First-principles data

| Compound | Space group | System | lab value | Method | Remark | Result |
|---|---|---|---|---|---|---|
| Ca2Mg4AsBi3 | P3m1 | neutral Mg-on-Ca antisite (6-fold site), 30-atom cell | - | HSEsol | - | calculated max. energy gap near E$_{F}$ 0.784 eV; calculated highest occupied to lowest unoccupied eigenvalue gap 0.784 eV |
| β-silicon nitride | - | - | Si3N4 (amorphous): band gap = 5.0 eV (approximate value) | AM05 | - | calculated max. energy gap near E$_{F}$ 4.176 eV; calculated highest occupied to lowest unoccupied eigenvalue gap 4.176 eV |
| PbCdSSe | R3m | lead-site indium (InPb), 1 of 7 replaced | - | DFT-PBEsol | - | calculated max. energy gap near E$_{F}$ 0.364 eV; calculated highest occupied to lowest unoccupied eigenvalue gap 0.000 eV |
| Se$_{3}$S | P3$_{1}$ | sulfur-site bismuth (BiS), 1 of 9 replaced | - | PBE+D4 | - | calculated max. energy gap near E$_{F}$ 0.546 eV; calculated highest occupied to lowest unoccupied eigenvalue gap 0.000 eV |
| SrHBr | P4/nmm | S substituting for Br, 1 in 16 | - | HSE06+D3(BJ) | - | calculated max. energy gap near E$_{F}$ 3.040 eV; calculated highest occupied to lowest unoccupied eigenvalue gap 1.684 eV; total spin magnetic moment of the cell 1 μB; largest on-site spin moment 0.452 μB |
| Ga4TeSe3 | P3m1 | - | - | PBE+D3(BJ) | - | calculated max. energy gap near E$_{F}$ 0.457 eV; calculated highest occupied to lowest unoccupied eigenvalue gap 0.457 eV |
| MgIn2S4 | I41/amd | Ag substituting for Mg, 1 in 4 | - | DFT-PBE | - | calculated max. energy gap near E$_{F}$ 1.647 eV; calculated highest occupied to lowest unoccupied eigenvalue gap 0.000 eV |
| SnC (tin carbide) | I$\bar{4}$m2 | tin-site bismuth (BiSn), (001)-oriented, in-plane biaxial strain of -1.5%, 1 of 16 sites doped | - | DFT-PBEsol | doubtful: the moment doesn't fit the electron count, so bands are partly filled on this k-mesh | calculated max. energy gap near E$_{F}$ 0.458 eV; calculated highest occupied to lowest unoccupied eigenvalue gap 0.000 eV |
| KPt$_{2}$S$_{3}$ | R$\bar{3}$m | neutral antisite platinum on the sulfur sublattice (PtS), 24-atom supercell | - | WC | - | calculated max. energy gap near E$_{F}$ 1.180 eV; calculated highest occupied to lowest unoccupied eigenvalue gap 1.180 eV |
| brizziite (sodium antimonate) | - | neutral vacancy on the antimony sublattice (VSb), 40-atom supercell | undoped NaSbO3 (ilmenite, R-3): band gap = 3.6 eV | DFT-PBEsol | - | calculated max. energy gap near E$_{F}$ 1.860 eV; calculated highest occupied to lowest unoccupied eigenvalue gap 0.276 eV |
| WMoSe$_{2}$Te$_{2}$ | P$\bar{6}$m2 | - | - | DFT-PBEsol | - | calculated max. energy gap near E$_{F}$ 0.784 eV; calculated highest occupied to lowest unoccupied eigenvalue gap 0.784 eV |
| zincblende SiGe | F$\bar{4}$3m | neutral antisite silicon on the germanium sublattice (SiGe), 32-atom supercell | Si0.5Ge0.5 (alloy, amorphous): optical gap = 1.43 eV (film, hydrogenated a-Si,Ge:H, about 50 at.% Ge, magnetron sputtered, Tauc plot) | WC | - | calculated max. energy gap near E$_{F}$ 0.541 eV; calculated highest occupied to lowest unoccupied eigenvalue gap 0.541 eV |
| SnTi$_{2}$O$_{6}$ | C2 | neutral hydrogen interstitial (H$_{\mathrm{i}}$), 36-atom supercell | - | hybrid DFT (HSE06) | - | calculated max. energy gap near E$_{F}$ 2.881 eV; calculated highest occupied to lowest unoccupied eigenvalue gap 1.605 eV; total spin magnetic moment of the cell 1 μB; largest on-site spin moment 0.130 μB |
| Mg2ZnO3 | P-3m1 | neutral O vacancy (site 3 of 4), 48-atom cell | - | DFT (LDA) | - | calculated max. energy gap near E$_{F}$ 1.081 eV; calculated highest occupied to lowest unoccupied eigenvalue gap 0.430 eV |
| GaSe | - | sheet | - | PBE+D3(BJ) | - | calculated max. energy gap near E$_{F}$ 1.783 eV; calculated highest occupied to lowest unoccupied eigenvalue gap 1.783 eV |
| monoclinic cesium bisulfate | - | cesium-site rubidium (RbCs), 1 of 4 replaced | - | PBE+D3(BJ) | - | calculated max. energy gap near E$_{F}$ 5.653 eV; calculated highest occupied to lowest unoccupied eigenvalue gap 5.653 eV |